α-cristobalite SiO2(101) with single silanols (one OH per surface Si) at 4.9 per nm², reaction O-GaMe2* + H2O → O-GaMe(OH)* + CH4 (co-reactant's ligand exchange; following O-H* + GaMe3 → O-GaMe2* + CH4; the grafted Ga is bonded to one O and one OH of the surface), 1.63 nm² supercell; ωB97M-V//r2SCAN+rVV10 (remark: not checked against measurements); adsorption energy before reaction (negative if bound): -0.83 eV; reaction energy (from the separated reactants to the separated products): -0.49 eV; reaction energy (from the separated reactants to the separated products, at the best site found): -1.07 eV; reaction energy (from the separated reactants to the adsorbed products, before desorption): -0.66 eV; desorption energy of the gaseous product: 0.18 eV
H-covered Si(111), reaction SiCl4(g) + H* → SiCl3* + HCl(g) (exchange with a surface group; the two bonds swap partners) at a surface Si atom, 1.15 nm² cell; HSE06-D3(BJ)//r2SCAN+rVV10 with a ωB97M-V cluster correction (remark: not checked against measurements); adsorption energy before reaction (negative if bound): -0.39 eV; reaction energy (from the separated reactants to the separated products): 0.42 eV; reaction energy (from the separated reactants to the adsorbed products, before desorption): 0.22 eV; desorption energy of the gaseous product: 0.20 eV